rhombohedral HgZnSeTe [R3m], In on the Hg site, 1 in every 7 substituted by SevenNet-0 (machine-learned potential) => substitution energy E_sub -0.66 eV